Q: What does HISS give for substitutional N on an O site with added H near the amorphous HfO2/amorphous In3GaZn2O8 interface (within non-crystalline In3GaZn2O8, 2.6 Å from interface no. 1) (remark: one site in one model; a metastable level in HSE06; the glass itself may hold the carrier; the passivant doesn't stay bonded at the defect; a nearby site is lower; a lower state of another sort isn't counted; includes a wider rearrangement of the stack; the same calculation in HSE06 missed its lab check)?
A: The +5/+4 trap level above the valence band edge of amorphous In3GaZn2O8 is 2.39 eV.

Q: What does r²SCAN give for interstitial O near the interface of amorphous Al2O3 on amorphous In3GaZn2O8 (1.4 Å into the amorphous Al2O3 from interface 2, bonded to 1 Al + 2 O at charge +2, bonded to 3 Al + 1 In at charge -2) (remark: one site in one model; one charge is only metastable; the glass itself may hold the carrier; the same calculation in HSE06 missed its lab check)?
A: The +1/0 trap level above the valence band edge of amorphous In3GaZn2O8 is -0.70 eV.